crystal & symmetry & system & functional & remark & result \\
\hline
MoWCSi & Pmm2 & - & r²SCAN & - & near-Fermi-level density of states (DOS, window half-width ≈ 0.2 eV) 0.441 states/eV per atom; average band velocity magnitude at E_F 3.928 10⁵ m/s; unscreened plasma energy averaged over polarisation directions 4.185 eV; product of resistivity and electron mean free path, averaged over directions 13.43 10⁻¹⁶ Ω m² \\
Ti₂MoN₃ & I4/mmm & - & GGA-PBE & - & near-Fermi-level density of states (DOS, window half-width ≈ 0.2 eV) 0.498 states/eV per atom \\
CaZn2Sb2 & P-3m1 & at 1.5 GPa & TPSS & - & near-Fermi-level density of states (DOS, window half-width ≈ 0.2 eV) 0.033 states/eV per atom \\
CsCl-type MgLa & - & - & rSCAN & - & near-Fermi-level density of states (DOS, window half-width ≈ 0.2 eV) 1.024 states/eV per atom; average band velocity magnitude at E_F 3.456 10⁵ m/s \\
CuPd₂Sb & P3m1 & - & optB88-vdW & - & near-Fermi-level density of states (DOS, window half-width ≈ 0.2 eV) 0.443 states/eV per atom; average band velocity magnitude at E_F 5.095 10⁵ m/s \\
lanthanum monotelluride & P6₃/mmc & - & GGA-PBEsol & doubtful & near-Fermi-level density of states (DOS, window half-width ≈ 0.2 eV) 0.751 states/eV per atom \\
BaAuP & P63/mmc & - & GGA-PBEsol & - & near-Fermi-level density of states (DOS, window half-width ≈ 0.2 eV) 0.153 states/eV per atom; G_VRH 36.74 GPa; polycrystalline Young's modulus (Hill) 93.30 GPa; single-crystal elastic constant C11 133.5 GPa; single-crystal elastic constant C12 43.73 GPa; single-crystal elastic constant C13 44.19 GPa \\
Zr₂HfC₃ & I4/mmm & - & DFT-LDA & - & near-Fermi-level density of states (DOS, window half-width ≈ 0.2 eV) 0.139 states/eV per atom \\